DFT results

1. wurtzite AlN, pair made of substitutional silicon on the aluminum site and substitutional sulfur on the nitrogen site, charge state +1, Cs symmetry: HSE06 at r²SCAN's lattice mean separation of the defect's silicon atom from 3 neighbouring nitrogen atoms 1.777 Å